First-principles data

cleavage of SiH* to H* + Si* on Mo(110) with a preadsorbed O adlayer of areal density 10.7 nm⁻², 1.12 nm² surface supercell by harmonic transition-state theory on optB88-vdW//rev-vdW-DF2 (remark: the same calculation in rev-vdW-DF2 missed its lab check on clean surfaces' barriers; the layer rearranges into a lower form than its reference; the layer has a lower arrangement that the search missed; the barrier may be far too high, as the path may not begin at the reactant's lowest pose; the layer rearranges into a higher form than its reference, and a lower one may exist; the saddle is mainly another motion than the bond's breaking) -> log10(k$_{rev}$/s⁻¹) at 300 °C, per site at unit coverages 9.7
the reaction HI* → H* + I* on N/Ti-terminated TiN(100) by harmonic transition-state theory on r²SCAN+rVV10//rev-vdW-DF2 (remark: the same calculation in rev-vdW-DF2 missed its lab check on barriers; the saddle is mainly another motion than the bond's breaking) -> log10(k$_{rev}$/s⁻¹) at 300 °C, per site at unit coverages -0.6, log10 of the reactive sticking coefficient at 300 °C 0.0
reaction Ru(acac)3* + O* → Ru(acac)2* + CH3C(O)2CHC(CH3)O* on Ru(0001), acac: acetylacetonate by harmonic transition-state theory on optB88-vdW//rev-vdW-DF2 (remark: the same calculation in rev-vdW-DF2 missed its lab check on barriers; the saddle is only one stage's, and another may be higher; DFT didn't follow the whole path) -> log10(k$_{rev}$/s⁻¹) at 300 °C, per site at unit coverages 1.7
H atom transfer from adsorbed SiH$_3$Br to the Si-terminated C54-TiSi$_2$(111) surface, leaving SiH$_2$Br* by harmonic transition-state theory on r²SCAN+rVV10//rev-vdW-DF2 (remark: the same calculation in rev-vdW-DF2 missed its lab check on barriers; the saddle is mainly another motion than the bond's breaking) -> log10(k$_{rev}$/s⁻¹) at 300 °C, per site at unit coverages 6.2, log10 of the reactive sticking coefficient at 300 °C -2.0
reaction Al(C2H5)2(Cp)* → Al(C2H5)2* + (Cp)* on Al-terminated Al3Ti(110) by harmonic transition-state theory on RPBE//rev-vdW-DF2 (remark: the barrier may be far too high, as the path may not begin at the reactant's lowest pose; DFT didn't follow the whole path) -> log10(k$_{rev}$/s⁻¹) at 300 °C, per site at unit coverages 3.8, log10 of the reactive sticking coefficient at 300 °C -10.8
dissociation of adsorbed Mo(NH$_2$)(OH) into adsorbed MoO(NH$_2$) and H on Mo/N-terminated β-Mo$_2$N(001) by harmonic transition-state theory on rev-vdW-DF2 (remark: this method missed its lab check on barriers) -> log10(k$_{rev}$/s⁻¹) at 300 °C, per site at unit coverages -0.6
the reaction H2O* + O* → 2 OH* on Si-terminated PtSi(011) (axes b < a < c) by harmonic transition-state theory on optB88-vdW//rev-vdW-DF2 (remark: the same calculation in rev-vdW-DF2 missed its lab check on barriers) -> log10(k$_{rev}$/s⁻¹) at 300 °C, per site at unit coverages -5.5
AlH$_3$(N(CH$_3$)$_3$)* decomposition to AlH$_3$* and N(CH$_3$)$_3$* over Ir(111) by harmonic transition-state theory on r²SCAN+rVV10//rev-vdW-DF2 (remark: the same calculation in rev-vdW-DF2 missed its lab check on barriers; a bond is so stretched that an adsorbate may be little more than its pieces; it probably has a faster way to split; only an estimate, as no saddle converged) -> log10(k$_{rev}$/s⁻¹) at 300 °C, per site at unit coverages 0.3